DFT results

compound & case & method & remark & ΔE from the pre-impact slab and free projectile to the relaxed slab and everything that left it, at rest [eV] \\
\hline
OH + H on Si(100)-(2×1), one each per dimer, OH same-side along the row & one impact of a neutral 25 eV Ar atom, normal incidence, aimed 0.1 Å from the highest Si atom, on a line passing 0.97 Å from H 2.0 Å above the top and 0.73 Å from O 1.5 Å above the top, slab at 0 K & r2SCAN meta-GGA & not checked against measurements; a longer run might end differently; one trajectory, not a mean & 3.38 \\